Computed values

crystal  system  method  2S+1 (ground state)
gaseous SiCl(OEt)  name: chloro(ethoxo)silicon  ωB97M-V//ωB97X-D3(BJ)  1